Q: What does r2SCAN give for carbon trapped by the titanium vacancy in CoTi (Pm$\bar{3}$m) (C surrounded by 2 Co and 4 Ti, one Co transferred from the Co to the Ti sublattice, including the cost of creating the vacancy, C from CH$_4$ decomposition with H$_2$ evolution, removed Ti relative to the pure element) (remark: not checked against measurements; run without spin, though r2SCAN and PBEsol would make the crystal ferromagnetic; the whole cell distorts, so it may depend much on the cell's size; the whole cell distorts around the lone vacancy, so it may depend much on the cell's size; a site further from the vacancy may bind it more)?
A: The solution energy E$_{sol}$ excluding zero-point energy is 1.34 eV and the solution energy E$_{sol}$ including zero-point energy is 0.80 eV.

Task: estimate the PBEsol on r2SCAN geometries result for Sn$_{i}$ migration in TaN (P$\bar{6}$m2) (remark: not checked against measurements; a lower path may be missing).
Answer: E$_m$ in the (001) plane 4.22 eV, E$_m$ (3D), upper bound 4.83 eV, solution energy at the highest saddle point, relative to bulk Sn 18.93 eV and migration barrier for purely interstitial diffusion, without occupying a host lattice site 2.62 eV

Task: estimate the r2SCAN result for a Zn atom (bonded to 5 O; to 4 O without the defect; 3.92 Å from the defect) at an O vacancy with one H 3.9 Å away (charge -1; as H on metal; the missing O was bonded to 1 In and 3 Zn; the metals nearest to the vacant site are In at 1.7 Å, Zn at 1.8 Å, In at 2.4 Å, In at 2.5 Å and Zn at 3.2 Å) in amorphous In-Zn oxide (In:Zn = 1:2) (remark: not checked against measurements; a learned potential made the glass; it may ionize in a larger cell; metals trap two of the electrons, and in HSE06 such forms are almost never as stable as charge +1; includes a lasting rearrangement of the glass; without the cell's charged background, about 0.2 eV higher per unit of positive charge; with the core hole its sign may differ).
Answer: initial-state Zn 1s core-level shift (CLS) from the mean Zn binding energy in the defect-free film 0.07 eV and initial-state zinc 1s core-electron binding energy minus that of the same atom without the defect -0.37 eV

Task: estimate the optB88-vdW//rev-vdW-DF2 result for SiHCl$_3$* on Si-terminated C54-TiSi$_2$(111) precovered by I* at 5.9 nm⁻² (surface cell area 1.36 nm²) (remark: the same calculation in rev-vdW-DF2 missed its lab check on clean surfaces; the layer has a lower arrangement that the search missed).
Answer: adsorption energy, with more negative values meaning stronger binding -0.51 eV

Q: What does ωB97M-V/C-PCM//B3LYP-D4 give for aqueous Al-As scission with HCl as the etching species (AlCl2(H2O)-AsH2 cluster for AlAs) (with 3 extra waters treated explicitly, 1 mol L⁻¹ preassembled etchant, metal first coordinates the incoming group) (remark: this method missed its lab check; the metal has fewer neighbors than in many solids, so may react far more easily than its film; the metal may hold too few waters; ωB97M-V's barriers on metals are below measured ones)?
A: The largest free energy barrier at 25 °C measured from the reactants or any preceding minimum is 45.6 kJ/mol and the log10(k$_{Eyring}$/s⁻¹) per bond at 25 °C with 1 mol/L pre-associated etchant is 4.8.

Task: estimate the rev-vdW-DF2 result for the surface reaction SiH$_4$* → SiH$_3$* + H* over Ir(211) in the presence of 1.6 adsorbed acac groups per nm² (1.82 nm² cell, acac: acetylacetonate) (remark: the layer has a lower arrangement that the search missed; counts from the reactant's rearranged layer; the search may have missed a lower arrangement of the layer; the saddle is mainly another motion than the bond's breaking; further bonds break past the saddle).
Answer: silicon-hydrogen distance in the activated complex (bond being broken) 1.53 angstrom, imaginary frequency of the transition state (magnitude, rigid slab) 72 cm-1, net Bader charge of the adsorbate at the transition state 0.03 e and zero-point vibrational energy correction to the forward reaction barrier -0.01 eV

Q: What does HSE06 (relaxed in HSE06) give for F on O's site in amorphous In-Ga-Zn oxide (In:Ga:Zn = 3:1:2) (at an O site originally bonded to Ga at 1.85 Å, Zn at 2.02 Å, Zn at 2.05 Å, In at 2.11 Å) (remark: a learned potential made the glass; not checked against measurements; one site in one model)?
A: The Fermi level, counted upwards from the conduction band minimum, at which the ion takes two electrons and parts into a neutral O vacancy and a distant ion (charge +1) is 0.52 eV.

Q: What does r2SCAN give for tin on the silicon sublattice at the Si core of a basal 90° Shockley partial in SiC (P6$_3$mc) (4H polytype, Burgers vector 1/3⟨1-100⟩, line along ⟨11-20⟩, glide plane (0001), core structure: glide set, with the single-period reconstruction, one defect per 12.3 Å of line)?
A: The d$_{min}$(Sn–X) in bulk, X = any neighboring atom, charge state 0 is 2.09 angstrom, the Löwdin partial charge of Sn in the bulk for the 0 charge state is 1.09 e and the relaxation volume Ω$_{rel}$ in the bulk for charge state 0 is 9.6 Å³.

Q: What does PBEsol on HSE06 geometries give for the chlorine–beryllium complex (Cl$_{O}$–Be$_{Ga}$) in β-Ga$_2$O$_3$ (charge +1, spin 1/2, on the Ga site with 4 O at a mean 1.84 Å and the O site with 3 Ga at a mean 1.91 Å, about C1 symmetry, nucleus: Ga with 4 O at 1.82 to 1.94 Å, 1.94 Å from the atom with the most spin)?
A: The Voronoi spin population of the atom is -0.003 electrons.

Task: estimate the ωB97M-V/C-PCM//B3LYP-D4 result for the splitting of Si(OH)$_2$F-OH at its Si-O bond by H$_2$PO$_4$⁻ dissolved in water (plus 3 explicit H2O, etchant conc. 1 M, proceeding associatively) (remark: this method missed its lab check; the change with temperature is unreliable).
Answer: base-10 logarithm of the per-bond Eyring rate in s⁻¹ at 80 °C and an etchant concentration of 1 mol L⁻¹ 7.8 and base-10 logarithm of the per-bond Eyring rate in s⁻¹ at 160 °C and an etchant concentration of 1 mol L⁻¹ 6.9

Q: What does rev-vdW-DF2 give for an ordered monolayer of the sulfonic acid C10H5F17O3S (R-SO3H → RSO3* + H*, R = 1H,1H,2H,2H-perfluorodecyl, H* on a surface anion) on adsorbate-free rutile-type TiO$_2$(110) (packing density 2.61 molecules/nm², 1 per supercell) (remark: this kind of calculation missed its lab check; sensitive to the slab's thickness; such changes were mostly too negative)?
A: The work function shift relative to the uncoated surface, from the vacuum potential step in the absence of band bending is -0.15 eV.

Task: estimate the HSE06 result for a Si dangling bond (backed by two Si and one Ge, a centre of the Pb family) near the interface of SiO2 on Si0.75Ge0.25(001) strained to Si (0.9 Å into the Si0.75Ge0.25 from interface 1, total charge 0, reaction: Si-H + NH3 → Si-NH2 + H2) (remark: one path at one site in one model; not checked against measurements).
Answer: forward energy barrier 1.39 eV, activation energy for the reverse reaction, E$_a$,r 1.22 eV and E$_{FS}$ − E$_{IS}$ 0.17 eV

Task: estimate the r2SCAN on HSE06 geometries result for the nitrogen–fluorine complex (N$_{O}$–F$_{O}$) in alpha-Al$_2$O$_3$ (R$\bar{3}$c) (charge -1, spin 1/2, about C1 symmetry, nucleus: F with 3 Al at 1.75 to 2.10 Å, part of the defect, 2.41 Å from the atom with the most spin) (remark: this charge is never the stable one).
Answer: Voronoi spin population of the atom 0.142 electrons

Task: estimate the HSE06 result for gold in an interstitial position (Au$_{i}$) in sphalerite-type CdTe.
Answer: nearest-neighbour Au–Te distance, charge state +1 2.77 angstrom

Q: What does RPBE on r2SCAN+rVV10 geometries give for a shorted capacitor of polar (Pca21) Hf0.5Zr0.5O2 (111) between Ru(0001) electrodes (6 cation planes thick, ordered alloy, hcp Ru strained to fit the film, abrupt single-domain model, polarization counted from cubic fluorite, with Pt in place of the metal of the electrode's first plane at its top interface, polarized away from the top interface) (remark: not checked against measurements)?
A: The top-interface electron barrier change from the unmodified interface is 0.47 eV.

Task: estimate the r2SCAN ΔSCF result for an O atom (neighbours In at 2.01 Å (which has 6 O), In at 2.10 Å (6 O), In at 2.11 Å (6 O)) in amorphous In-Ga-Zn oxide (In:Ga:Zn = 10:1:1) (defect-free, quenched sample 7) (remark: not checked against measurements; a learned potential made the glass).
Answer: ΔBE(O 1s) relative to the O mean in the defect-free film -0.81 eV

Q: What does LAK on r2SCAN geometries give for an O atom (neighbours Zn at 1.95 Å (which has 4 O), In at 2.10 Å (5 O), In at 2.20 Å (5 O), In at 2.37 Å (6 O); 1.8 Å from the defect) at an O vacancy (charge +2; the missing O was bonded to 2 In and 2 Zn; nearest metals Zn at 1.8 Å, Zn at 2.0 Å, In at 2.4 Å, In at 2.4 Å and Ga at 3.1 Å) in In-Ga-Zn oxide (amorphous, 5:1:3 metal atomic ratio) (remark: such values missed their lab check; a learned potential made the glass; includes a lasting rearrangement of the glass; the sign means little, as η is near 1)?
A: The ¹⁷O C_Q is 1.32 MHz and the η$_Q$ is 0.96.

Task: estimate the r2SCAN+rVV10 on r2SCAN geometries result for decohesion at a (10$\bar{1}$0) layer of aluminum atoms substituting for gallium in GaN (P6$_3$mc) (wurtzite phase, Al areal density 1.51 nm⁻², i.e. 1 per 4 in-plane primitive cells, no net charge, cleavage between atomic layers separated by 1.84 Å, mixed Ga/N termination on each side) (remark: not checked against measurements).
Answer: change in rigid work of separation per Al atom relative to the pure crystal 0.44 eV, σ$_{max}$ of the rigid traction–separation curve (estimated at the r²SCAN peak position) 39.0 GPa and relative shift of the maximum traction from the pure-crystal value, estimated at the opening of maximum traction in r2SCAN 1.2 %

Task: estimate the HISS result for N on Si's site near the interface of pseudomorphic Si0.75Ge0.25 on Si(001) (3.1 Å into the Si0.75Ge0.25 from interface 1, at a site bonded to 4 Si, Fermi level at the VBM of Si0.75Ge0.25, against N2 molecules and Si) (remark: one site in one model; not checked against measurements).
Answer: defect formation energy in charge state +1 1.59 eV, defect formation energy in charge state 0 1.71 eV and defect formation energy in charge state -1 2.60 eV

Q: What does HSE06 give for N on O's site in HfO2 (Pca21) (on the O site with 4 Hf neighbours at a mean 2.18 Å, net spin 1 μB at charge 0 and 0 μB at charge -1, in a metastable form at charge 0) (remark: from an extrapolated curve; such barriers missed their lab check, and real ones can be far lower)?
A: The E$_b$,p (classical, CC diagram, q = -1 before capture) is 0.06 eV.

Task: estimate the HSE06 result for the tin–carbon complex (Sn$_{In}$–C$_{As}$) in CuAu-I ordered In$_{0.5}$Ga$_{0.5}$As (P$\bar{4}$m2) (ordered phase of the alloy, minimum-energy defect configuration at each q) (remark: not checked against measurements).
Answer: P$_{min}$ (q = 0), lowest principal value of the elastic dipole tensor P$_{ij}$ (P > 0 for expansion) -12.7 eV, median of the three elastic dipole tensor eigenvalues for the defect with charge 0 (positive when the crystal tends to expand) -12.6 eV and elastic dipole tensor, max. principal value (q = 0, > 0 for expansion) -10.8 eV

Q: What does HSE06 give for Au on Si's site next to S on Si's site in diamond cubic Si (Fd-3m) (in its lowest form at each charge)?
A: The lowest principal value of the defect elastic dipole, q = -1, Fermi energy at the valence-band maximum (expansion positive) is 0.5 eV, the intermediate principal double-force moment of the defect (elastic dipole, positive = expansive), charge -1, Fermi level at the top of the valence band is 1.4 eV and the P$_1$ in the -1 charge state for E$_F$ = E$_v$ (elastic dipole principal values ordered P$_1$ ≥ P$_2$ ≥ P$_3$, positive for dilatation of the crystal) is 1.4 eV.

Q: What does r2SCAN give for Nb diffusion in bulk Cu (remark: this method missed its lab check)?
A: The migration energy of the substitutional niobium–copper vacancy complex is 0.70 eV.

Task: estimate the harmonic transition-state theory on rev-vdW-DF2 result for the reaction SiI3OCH3* → SiI2OCH3* + I* on Si-terminated ZrSi2(021) (axes c < a < b) (remark: this method missed its lab check on barriers).
Answer: base-10 logarithm of the forward reaction rate constant in s⁻¹ at 200 °C 12.8, base-10 logarithm of the forward reaction rate constant in s⁻¹ at 300 °C 12.8, base-10 logarithm of the forward reaction rate constant in s⁻¹ at 400 °C 12.8, log10 of the reverse rate constant in s⁻¹ at 300 °C, per site at unit coverages -4.4 and log10 γ at 300 °C, γ = reaction probability per gas-surface collision 0.0